{"compound": "Zr2NiSn", "space_group": "P21/m", "system": "119Sn Mössbauer spectrum", "method": "r²SCAN", "Sn isomer shift δ (vs. CaSnO3 or SnO2) [mm/s]": 1.72, "electric quadrupole splitting at the tin nucleus [mm/s]": -0.68, "tin electric field gradient (V_zz) [×10²¹ V/m²]": 7.89, "Sn quadrupolar asymmetry parameter η_Q": 0.50}
{"compound": "Ca-Ag-In-Sn compound Ca3AgIn3Sn2", "space_group": "#189", "system": "119Sn nuclear gamma resonance (NGR) spectrum", "method": "r²SCAN", "Sn isomer shift δ (vs. CaSnO3 or SnO2) [mm/s]": 2.00, "electric quadrupole splitting at the tin nucleus [mm/s]": 1.75, "tin electric field gradient (V_zz) [×10²¹ V/m²]": -21.2, "Sn quadrupolar asymmetry parameter η_Q": 0.00}